Computed values

Al₄C₃Mo [P6₃/mmc]; r2SCAN meta-GGA; formation energy from the elements: -0.05 eV per atom